First-principles data

Ni6InSn (P4/mmm), neutral In vacancy, 32-atom cell | DFT-PBEsol | density of states within about 0.4 eV of the Fermi level 1.158 states/eV per atom | spin polarisation near the Fermi level -27.26 % | largest spin moment on one atom 0.360 μB
V2Mo2S7Se (P1, triclinic) | DFT (LDA) | density of states within about 0.4 eV of the Fermi level 0.537 states/eV per atom
Nb2Mo2S3Se5 (Cm) | rVV10 | density of states within about 0.4 eV of the Fermi level 0.412 states/eV per atom
V (Im-3m), Pt substituting for V, 12.5% Pt | DFT-r2SCAN | density of states within about 0.4 eV of the Fermi level 1.094 states/eV per atom
Al4Cu2NiIr (Cmm2, orthorhombic) | DFT-PBEsol | density of states within about 0.4 eV of the Fermi level 0.283 states/eV per atom
ZnAgAu4Mg2 (P4/mmm, tetragonal), Cu on the Mg site (CuMg) (14-fold site), substituted fraction x = 1/8 | HSE12s | density of states within about 0.4 eV of the Fermi level 0.250 states/eV per atom
NbIr2Rh (P4/mmm), Ta substituting for Nb, 25% Ta | DFT (LDA) (remark: doubtful: the k-mesh, or the interpolation on it, may be too coarse) | density of states within about 0.4 eV of the Fermi level 0.476 states/eV per atom
PdFeTe4 (P2/m, monoclinic) | DFT-r2SCAN | density of states within about 0.4 eV of the Fermi level 0.492 states/eV per atom | spin polarisation near the Fermi level -21.34 % | largest spin moment on one atom 1.424 μB
Cd2RbCsSb2 (P4mm, tetragonal), In on the Cd site (InCd), substituted fraction x = 1/8 | DFT (LDA) | density of states within about 0.4 eV of the Fermi level 0.116 states/eV per atom
AuSnSb (F-43m) | TASK (remark: doubtful) | density of states within about 0.4 eV of the Fermi level 0.419 states/eV per atom
Nb5BSi3 (P6_3/mcm, hexagonal), Al on the B site (AlB), substituted fraction x = 1/4 | DFT-r2SCAN | density of states within about 0.4 eV of the Fermi level 0.432 states/eV per atom
AlZn2Rh3 (Cmmm, orthorhombic) | DFT-PBEsol | density of states within about 0.4 eV of the Fermi level 0.443 states/eV per atom | shear modulus (Hill average) 97.80 GPa | Young's modulus (Hill average) 253.2 GPa | Poisson's ratio (Hill average) 0.295 | longitudinal speed of sound in a polycrystal 5.840 km/s | transverse speed of sound in a polycrystal 3.151 km/s
ZrHf3C2S2 (P3m1, trigonal), neutral Hf monovacancy (VHf) (site 2 of 3), 32 atoms per supercell | DFT-r2SCAN | density of states within about 0.4 eV of the Fermi level 0.221 states/eV per atom
RuBe2 (P6_3/mmc, hexagonal), neutral Ru-on-Be antisite defect (RuBe) (site 1 of 2), 36 atoms per supercell | DFT (LDA) | density of states within about 0.4 eV of the Fermi level 0.647 states/eV per atom
NbHfBa2O6 (I4/mmm, tetragonal), P on the O site (PO), substituted fraction x = 1/18 | DFT-r2SCAN | density of states within about 0.4 eV of the Fermi level 0.209 states/eV per atom
Al5Ag3 (P4mm, tetragonal), neutral Al-on-Ag antisite defect (AlAg) (site 2 of 3), 32 atoms per supercell | DFT-r2SCAN | density of states within about 0.4 eV of the Fermi level 0.312 states/eV per atom
Zr3Hf3C2N4 (P3m1, trigonal), neutral Zr monovacancy (VZr) (site 3 of 3), 36 atoms per supercell | HISS | density of states within about 0.4 eV of the Fermi level 0.187 states/eV per atom
Sn2Al3ZnCa3 (P31m, trigonal), neutral Al monovacancy (VAl), 27 atoms per supercell | DFT (LDA) | density of states within about 0.4 eV of the Fermi level 0.321 states/eV per atom
ScMgSe2 (R3m, rhombohedral), S on the Se site (SSe) (site 1 of 2), substituted fraction x = 1/14 | BEEF-vdW | density of states within about 0.4 eV of the Fermi level 0.528 states/eV per atom
BiSc4Se2 (P2_1/m, monoclinic) | r²SCAN+SOC | density of states within about 0.4 eV of the Fermi level 0.622 states/eV per atom
Zn11Y3 (C2/m, monoclinic), neutral Y interstitial (Y_i), 28 atoms per supercell | BLYP | density of states within about 0.4 eV of the Fermi level 0.417 states/eV per atom
Cu2GeS3 (Imm2), Au substituting for Ge, 1 in 5 | DFT-HSE06 | density of states within about 0.4 eV of the Fermi level 0.228 states/eV per atom
ZnPd6W (P4/mmm, tetragonal), neutral Pd-on-W antisite defect (PdW), 32 atoms per supercell | WC | density of states within about 0.4 eV of the Fermi level 0.689 states/eV per atom
Ca5Ba4 (I4/mmm, tetragonal), neutral Ca monovacancy (VCa) (next to 6 Ba and 6 Ca), 27 atoms per supercell | r²SCAN+D4 | density of states within about 0.4 eV of the Fermi level 1.419 states/eV per atom